vacancy on the Ga site near the interface of Si$_{3}$N$_{4}$ on both polar surfaces of Al$_{0.25}$Ga$_{0.75}$N, interface 1, metal-polar (0001) surface of Al$_{0.25}$Ga$_{0.75}$N adjoining Si$_{3}$N$_{4}$: site 5.8 Å within Al$_{0.25}$Ga$_{0.75}$N, bonded to 4 N by HISS (remark: one site in one model; a metastable level in HSE06; the defect moves or rebonds away from this site; a broken-symmetry spin state; the same calculation in HSE06 missed its lab check) → E$_{t}$ − E$_{v}$ (+2/+1), Al$_{0.25}$Ga$_{0.75}$N 1.32 eV
Cl-decorated V_N near the interface between Al$_{2}$O$_{3}$ and Al$_{0.25}$Ga$_{0.75}$N(0001), interface 1 (Al$_{2}$O$_{3}$ on Ga-polar Al$_{0.25}$Ga$_{0.75}$N(0001)), 1.5 Å into the Al$_{0.25}$Ga$_{0.75}$N by HISS (remark: one site in one model; a metastable level in HSE06; the same calculation in HSE06 missed its lab check) → E$_{t}$ − E$_{v}$ (+2/+1), Al$_{0.25}$Ga$_{0.75}$N 4.05 eV, E$_{t}$ − E$_{v}$ (+1/0), Al$_{0.25}$Ga$_{0.75}$N 3.89 eV